Calculated properties

Task: estimate the r2SCAN+rVV10 result for BeGa2I4 [P21, no. 4].
Answer: density-of-states mass of the electrons 0.88 mₑ, electron mass in the lightest direction 0.49 mₑ, electron mass in the heaviest direction 0.56 mₑ, electrons' distance to the next band at their edge 0.60 eV, density-of-states mass of the holes 1.36 mₑ and hole mass in the lightest direction 0.79 mₑ

Q: What does r2SCAN+rVV10 give for LaTiSbO6 [P312, no. 149]?
A: The density-of-states mass of the electrons is 1.24 mₑ, the electron mass in the lightest direction is 0.87 mₑ, the electron mass in the heaviest direction is 3.21 mₑ, the electrons' distance to the next band at their edge is 0.82 eV, the density-of-states mass of the holes is 23.27 mₑ and the hole mass in the lightest direction is 4.25 mₑ.

Q: What does r2SCAN+rVV10 give for GeClF3 [R3m, no. 160]?
A: The density-of-states mass of the electrons is 0.81 mₑ, the electron mass in the lightest direction is 0.58 mₑ, the electron mass in the heaviest direction is 0.99 mₑ, the electrons' distance to the next band at their edge is 4.80 eV, the density-of-states mass of the holes is 33.53 mₑ and the hole mass in the lightest direction is 9.06 mₑ.

Task: estimate the r2SCAN+rVV10 result for tetragonal BiOCl.
Answer: density-of-states mass of the electrons 0.38 mₑ, electron mass in the lightest direction 0.31 mₑ, electron mass in the heaviest direction 0.58 mₑ, electrons' distance to the next band at their edge 0.47 eV, density-of-states mass of the holes 3.97 mₑ and hole mass in the lightest direction 0.79 mₑ

Task: estimate the r2SCAN+rVV10 result for SrBiO2Cl [Cmcm].
Answer: density-of-states mass of the electrons 1.28 mₑ, electron mass in the lightest direction 0.45 mₑ, electron mass in the heaviest direction 3.48 mₑ, electrons' distance to the next band at their edge 0.76 eV, density-of-states mass of the holes 6.88 mₑ and hole mass in the lightest direction 1.01 mₑ

Q: What does r2SCAN give for SrCd2Br6 [C2/m]?
A: The density-of-states mass of the electrons is 0.37 mₑ, the electron mass in the lightest direction is 0.37 mₑ, the electron mass in the heaviest direction is 0.38 mₑ, the electrons' distance to the next band at their edge is 1.23 eV, the density-of-states mass of the holes is 8.01 mₑ and the hole mass in the lightest direction is 1.30 mₑ.

Q: What does r2SCAN+rVV10 give for HgTh(AsO4)2 [I-4m2, no. 119]?
A: The density-of-states mass of the electrons is 0.39 mₑ, the electron mass in the lightest direction is 0.37 mₑ, the electron mass in the heaviest direction is 0.44 mₑ, the electrons' distance to the next band at their edge is 2.86 eV, the density-of-states mass of the holes is 2.92 mₑ and the hole mass in the lightest direction is 0.86 mₑ.

Q: What does r2SCAN give for ScWReO8 [P3m1, no. 156]?
A: The density-of-states mass of the electrons is 4.81 mₑ, the electron mass in the lightest direction is 1.90 mₑ, the electron mass in the heaviest direction is 19.69 mₑ, the electrons' distance to the next band at their edge is 0.00 eV, the density-of-states mass of the holes is 17.44 mₑ and the hole mass in the lightest direction is 6.23 mₑ.

Q: What does r2SCAN+rVV10 give for InGaO2Cl2 [P2/c, no. 13]?
A: The density-of-states mass of the electrons is 0.35 mₑ, the electron mass in the lightest direction is 0.30 mₑ, the electron mass in the heaviest direction is 0.44 mₑ, the electrons' distance to the next band at their edge is 2.10 eV, the density-of-states mass of the holes is 7.81 mₑ and the hole mass in the lightest direction is 0.97 mₑ.

Q: What does r2SCAN give for IF5 [Cm, no. 8]?
A: The density-of-states mass of the electrons is 11.47 mₑ, the electron mass in the lightest direction is 2.63 mₑ, the electron mass in the heaviest direction is 20.75 mₑ, the electrons' distance to the next band at their edge is 1.20 eV, the density-of-states mass of the holes is 13.38 mₑ and the hole mass in the lightest direction is 7.46 mₑ.

Task: estimate the r2SCAN+rVV10 result for HgBe2F6 [C2/c, no. 15].
Answer: density-of-states mass of the electrons 0.75 mₑ, electron mass in the lightest direction 0.63 mₑ, electron mass in the heaviest direction 0.91 mₑ, electrons' distance to the next band at their edge 1.60 eV, density-of-states mass of the holes 9.96 mₑ and hole mass in the lightest direction 3.13 mₑ

Q: What does r2SCAN+rVV10 give for MgGa2GeO6 [R3, no. 146]?
A: The density-of-states mass of the electrons is 0.30 mₑ, the electron mass in the lightest direction is 0.31 mₑ, the electron mass in the heaviest direction is 0.31 mₑ, the electrons' distance to the next band at their edge is 3.83 eV, the density-of-states mass of the holes is 7.95 mₑ and the hole mass in the lightest direction is 2.56 mₑ.

Task: estimate the r2SCAN+D4 result for Cd2ZnCl6 [P-31m, no. 162].
Answer: density-of-states mass of the electrons 0.27 mₑ, electrons' least distance to the next band, among the states near their edge 2.56 eV, electron mass in the lightest direction 0.27 mₑ, electron mass in the heaviest direction 0.28 mₑ, electrons' distance to the next band at their edge 2.64 eV and density-of-states mass of the holes 8.98 mₑ

Q: What does r2SCAN+rVV10 give for ordered In0.5Al0.5F3 [R-3, no. 148]?
A: The density-of-states mass of the electrons is 0.60 mₑ, the electron mass in the lightest direction is 0.57 mₑ, the electron mass in the heaviest direction is 0.62 mₑ, the density-of-states mass of the holes is 13.06 mₑ, the hole mass in the lightest direction is 6.20 mₑ and the hole mass in the heaviest direction is 6.88 mₑ.

Q: What does r2SCAN+rVV10 give for NaLi2BiCl6 [R-3]?
A: The density-of-states mass of the electrons is 6.75 mₑ, the electron mass in the lightest direction is 1.63 mₑ, the electron mass in the heaviest direction is 5.17 mₑ, the electrons' distance to the next band at their edge is 0.30 eV, the density-of-states mass of the holes is 6.57 mₑ and the hole mass in the lightest direction is 2.72 mₑ.

Q: What does r2SCAN+rVV10 give for LiAsClF5 [P1, no. 1]?
A: The density-of-states mass of the electrons is 1.13 mₑ, the electron mass in the lightest direction is 0.91 mₑ, the electron mass in the heaviest direction is 1.40 mₑ, the electrons' distance to the next band at their edge is 3.96 eV, the density-of-states mass of the holes is 13.57 mₑ and the hole mass in the lightest direction is 3.18 mₑ.

Task: estimate the r2SCAN+rVV10 result for HfSnO4 [Pmmm, no. 47].
Answer: density-of-states mass of the electrons 0.34 mₑ, electron mass in the lightest direction 0.29 mₑ, electron mass in the heaviest direction 0.46 mₑ, electrons' distance to the next band at their edge 1.76 eV, density-of-states mass of the holes 1.76 mₑ and hole mass in the lightest direction 1.71 mₑ

Q: What does r2SCAN+rVV10 give for Li2PbF6 [P42/mnm, no. 136]?
A: The density-of-states mass of the electrons is 0.94 mₑ, the electron mass in the lightest direction is 0.97 mₑ, the electron mass in the heaviest direction is 0.98 mₑ, the electrons' distance to the next band at their edge is 0.75 eV, the density-of-states mass of the holes is 3.46 mₑ and the hole mass in the lightest direction is 3.61 mₑ.

Q: What does r2SCAN give for Pb2Sn(PO4)2 [C2/c, no. 15]?
A: The density-of-states mass of the electrons is 1.65 mₑ, the electron mass in the lightest direction is 0.52 mₑ, the electron mass in the heaviest direction is 2.87 mₑ, the electrons' distance to the next band at their edge is 1.06 eV, the density-of-states mass of the holes is 7.58 mₑ and the hole mass in the lightest direction is 1.87 mₑ.

Q: What does r2SCAN give for K2CdBr2F2 [I4/mmm]?
A: The density-of-states mass of the electrons is 0.46 mₑ, the electron mass in the lightest direction is 0.38 mₑ, the electron mass in the heaviest direction is 0.53 mₑ, the electrons' distance to the next band at their edge is 3.49 eV, the density-of-states mass of the holes is 6.49 mₑ and the hole mass in the lightest direction is 2.78 mₑ.

Task: estimate the r2SCAN+rVV10 result for PbMgF6 [R-3, no. 148].
Answer: density-of-states mass of the electrons 0.82 mₑ, electron mass in the lightest direction 0.78 mₑ, electron mass in the heaviest direction 0.88 mₑ, density-of-states mass of the holes 26.10 mₑ, hole mass in the lightest direction 5.98 mₑ and hole mass in the heaviest direction 10.72 mₑ

Task: estimate the r2SCAN+rVV10 result for BiCdO2Cl [Cmcm].
Answer: density-of-states mass of the electrons 0.52 mₑ, electron mass in the lightest direction 0.40 mₑ, electron mass in the heaviest direction 0.79 mₑ, electrons' distance to the next band at their edge 1.12 eV, density-of-states mass of the holes 4.18 mₑ and hole mass in the lightest direction 0.61 mₑ

Q: What does r2SCAN+rVV10 give for Pb2MgWO6 [Fm-3m, no. 225]?
A: The density-of-states mass of the electrons is 2.69 mₑ, the electron mass in the lightest direction is 1.25 mₑ, the electron mass in the heaviest direction is 1.25 mₑ, the electrons' distance to the next band at their edge is 0.00 eV, the density-of-states mass of the holes is 1.18 mₑ and the hole mass in the lightest direction is 0.52 mₑ.

Q: What does r2SCAN+rVV10 give for InCl3 [C2/m, no. 12]?
A: The density-of-states mass of the electrons is 0.54 mₑ, the electron mass in the lightest direction is 0.53 mₑ, the electron mass in the heaviest direction is 0.59 mₑ, the electrons' distance to the next band at their edge is 0.76 eV, the density-of-states mass of the holes is 4.44 mₑ and the hole mass in the lightest direction is 1.58 mₑ.